Ge3Zr5 (P63/mcm) was studied in rVV10, where its magnetization M equals 0.00 Bohr magnetons per atom.

1T-Se2V was studied in revTPSS, where its magnetization M equals 0.23 Bohr magnetons per atom.

o-C3Fe7 (Pnma) was studied in rVV10, where its magnetization M equals 1.17 Bohr magnetons per atom.

Within optB86b-vdW, B2CLuNi2 (I4/mmm) is found to have a magnetization M of 0.00 Bohr magnetons per atom.